Simulation summary

1. Cu3AuAg (C2/c): PET-OMat-S (machine-learned potential) compression modulus 126 GPa
2. Be5Sc (P6/mmm): SevenNet-l3i5 (machine-learned potential) volume 10 Å3/atom
3. KNaMgTe2 (I-4m2): DFT-LDA ΔE_f -0.9 eV per atom
4. BeCd3S2Se2 (R3m), +0.5% biaxial strain in the (10-10) plane: GW (G0W0@r²SCAN) calculated energy band gap 1.9 eV
5. YAg2GaS4 (I-4), lattice parameters set to ScAg2GaS4 values: HSE12s calculated minimum direct band gap 3.061 eV
6. Sr2SBr2 (R-3m): PET-OMAD-S+D3(BJ) (machine-learned potential) C44 11.33 GPa, ν_H 0.285
7. ordered In0.75Al0.25As0.5Sb0.5 (Cmm2), uniaxial strain ∥ [010]: -0.5%: BEEF-vdW volume 32 Å3/atom
8. TaNi2Sn (Fm-3m): r2SCAN meta-GGA ρ 11.99 g/cm³, mean NN distance 2.657 Å, a-axis length 6.136 Å, average distance from the Ta site to its 8 nearest neighbors 2.657 Å
9. CdHfF6 (Fm-3m), at 16 GPa: DFT (PBEsol) calculated energy band gap 5.8 eV
10. Sr2PtO4 (Cmmm): DFT (PBEsol) hole eff. mass (directional harmonic avg.) 1.403 mₑ, arithmetic mean of the Voigt and Reuss shear moduli 44.11 GPa, Young's modulus (Voigt–Reuss–Hill average) 115.0 GPa, ν_H 0.303, longitudinal wave speed c_L in a polycrystal 5.006 km/s
11. Mg2NbN3 (C2/c): optB86b-vdW calculated energy band gap 1.3 eV
12. TaGa (Cmcm): r²SCAN+rVV10 density of states N(E) averaged over approximately E_F ± 0.2 eV 0.207 states/eV per atom, avg. Fermi velocity v_F 5.402 10⁵ m/s